First-principles data

According to HSE06, Ca3NP2Y [Immm] (under uniaxial strain of +0.75% in the [001] direction) has a theoretical smallest valence-to-conduction band gap at the same k-point of 1.669 eV. At the HSE06 level, Cd2Hg4S3Se3 [P3m1] (under biaxial strain of +3.6% in the (0001) plane) shows a theoretical smallest valence-to-conduction band gap at the same k-point of 0.396 eV. According to HSE06, CdPb3Se2Te2 [R-3m] (under biaxial strain of -1.5% in the (11-20) plane) has a theoretical smallest valence-to-conduction band gap at the same k-point of 1.188 eV. According to r2SCAN0, CuAu-ordered CuInS2 [P-4m2] (+1% uniaxial strain along [110]) has a theoretical smallest valence-to-conduction band gap at the same k-point of 2.094 eV and a median optical transition energy of 7.073 eV. Measurements on unstrained CuInS2 (tetragonal, I-42d) find a band gap of 1.5 eV (direct). At the HSE06+D3(BJ) level, CdSn3Zn2O6 [Cmm2] (on the lattice of MgSn3Zn2O6) shows a theoretical smallest valence-to-conduction band gap at the same k-point of 0.504 eV. According to HSE06, Ag2GaSbSe4 [Ama2] has a theoretical smallest valence-to-conduction band gap at the same k-point of 0.711 eV. According to rMS-RPBEl, AgCa2S4Sc [P2/m] has a theoretical smallest valence-to-conduction band gap at the same k-point of 1.168 eV. At the HISS level, C6H7NO3 [P2_1/m] shows a theoretical smallest valence-to-conduction band gap at the same k-point of 5.181 eV.